Computed values

Task: estimate the Boltzmann equation in r2SCAN+rVV10 result for beta-PbO (#57).
Answer: relative coherence contribution to the lattice thermal conductivity at 300 K (BTE, r2SCAN) 7.00 %, r2SCAN+rVV10 anisotropy ratio (max/min) of the lattice thermal conductivity at 300 K 4.98, lowest principal lattice thermal conductivity at 300 K from the phonon Boltzmann equation with r2SCAN force constants 1.37 W/(m K), mean relative phonon linewidth at 300 K (dispersion-corrected r2SCAN) 3.9 % and isotropic average of the lattice thermal conductivity tensor at 300 K (Boltzmann transport, r2SCAN meta-GGA) 3.87 W/(m K)
Measurements on PbO (phase not stated) find a thermal conductivity of 2.9 W/(m K) (polycrystal, 311 K).

Task: estimate the Boltzmann equation in r2SCAN result for Ba3Al3N5 (#2).
Answer: relative coherence contribution to the lattice thermal conductivity at 300 K (BTE, r2SCAN) 8.00 %, ratio of κ_L in the most conductive direction to that in the least conductive at 300 K (Boltzmann transport, r²SCAN) 1.28, lowest principal lattice thermal conductivity at 300 K from the phonon Boltzmann equation with r2SCAN force constants 3.81 W/(m K), mean phonon Γ/ω (r2SCAN, 300 K) 1.3 % and isotropic average of the lattice thermal conductivity tensor at 300 K (Boltzmann transport, r2SCAN meta-GGA) 4.35 W/(m K)